At the r2SCAN+rVV10 level, one Ar atom in amorphous H12Si108 (a-Si:H, 10 at.% H) (at one cell's bottleneck, in a ring of 11 Si atoms, centred 2.18 Å from the nearest atom of the undisturbed glass, closest contact Ar to Si 2.61 Å) (remark: a learned potential made the glass) shows a jump length across the barrier of 3.3 Å, a net displacement of the most displaced host atom in the barrier-crossing event of 0.5 Å, an Em of that single hop from its higher-energy site (coarser settings) of 0.62 eV and a single-hop migration barrier from the deeper site (coarser settings) of 2.77 eV.

At the r2SCAN+rVV10 level, one He atom in a-Ta3N5 (at one cell's bottleneck, in a ring of 4 Ta and 4 N atoms, centred 1.66 Å from the nearest atom of the undisturbed glass, closest contact He to N 1.94 Å) (remark: a learned potential made the glass) shows a jump length across the barrier of 3.8 Å, a net displacement of the most displaced host atom in the barrier-crossing event of 0.1 Å, an Em of that single hop from its higher-energy site (coarser settings) of 1.09 eV and a single-hop migration barrier from the deeper site (coarser settings) of 1.67 eV.